Computed values

crystal	symmetry	case	method	result	measured
HgPb3S4	#1	-	PET-OMAD-S (machine-learned potential)	volume 25 Å³ per atom	-
Ag2GeTe3	Cmc21	-4.5% biaxial strain in the (100) plane, other dimensions held	MS-PBEl	calculated band gap 0.2 eV	unstrained Ag2GeTe3 (phase not stated): band gap 0.25 eV (thermal gap, transport)
CuC4N6	#136	at the lattice parameters of MnC4N6	r2SCAN	magnetic moment 0.1 μB per atom	-
AlNaSe2	#122	-	LDA	hole mass (harmonic mean over directions) 0.544 m_e	-
PtCoW2Nb4	#166	-	r2SCAN+rVV10	magnetic moment 0.1 μB per atom	-
AlNiCl6	#12	under biaxial strain of +1.5% in the (100) plane	r2SCAN+rVV10	largest spin moment on one atom 0.860 μB; energy relative to the unstrained cell 2.419 meV/atom; mean in-plane stress, positive in tension 1.441 GPa	-
Ba4Au2BiP	Pmmm	+3.38% shear strain between [001] and [010]	PBEsol	calculated band gap 0.0 eV	-
Cd2Pb4O4BrCl3	#1	under biaxial strain of -0.75% in the (010) plane	rVV10	electron effective mass 0.49 electron masses	-